Computed values

* InGaAs2, recoiling In atom, CuAu-ordered zinc blende structure, bonded to 4 As, 144-atom cell at 0 K, kicked along [-0.48 -0.73 1], 14° from pointing at a bonded neighbour, on a line that passes 0.6 Å from the As atom 2.5 Å ahead, one trajectory after a recoil of 10.9 eV: r²SCAN (remark: not checked against measurements) trajectory's peak potential energy above that of the defect-free crystal 9.18 eV
* gallium(III) antimonide (F-43m, no. 216), Sb primary knock-on atom (PKA), 13.1 eV PKA bonded to 4 Ga, 144-atom supercell, 0 K, recoil along [0.75 0.4 1], 54° from the direction to a bonded neighbor, impact parameter 1.4 Å relative to the Sb atom 4.1 Å ahead, single trajectory: RPBE on r²SCAN geometries (remark: not checked against measurements) trajectory's peak potential energy above that of the defect-free crystal 9.79 eV
* diantimony tritelluride, Te primary knock-on atom (PKA), tetradymite structure, site with 6 Sb neighbours, 140 atoms, T = 0 K, r2SCAN+rVV10 lattice, knock-on along [0.07 -1 0.93 0.13] at 47° to the closest bond direction, path passing 1.9 Å from the Te atom 4.0 Å ahead, one run, E_PKA = 13.1 eV: r²SCAN (remark: not checked against measurements) trajectory's peak potential energy above that of the defect-free crystal 9.63 eV
* WS2, recoiling W atom, 2H polytype, bonded to 6 S, 150-atom cell at 0 K, at r2SCAN+rVV10's lattice, kicked along [0.69 0.31 -1 -0.51], 31° from pointing at a bonded neighbour, on a line that passes 1.2 Å from the S atom 2.1 Å ahead, one trajectory after a recoil of 17.2 eV: r²SCAN molecular dynamics PE at 10.66 fs, referenced to the perfect lattice 2.56 eV, PE at 13.55 fs, referenced to the perfect lattice 3.67 eV, PE at 19.87 fs, referenced to the perfect lattice 5.21 eV, PE at 28.96 fs, referenced to the perfect lattice 6.07 eV, PE at 43.37 fs, referenced to the perfect lattice 9.17 eV, PE at 62.43 fs, referenced to the perfect lattice 10.61 eV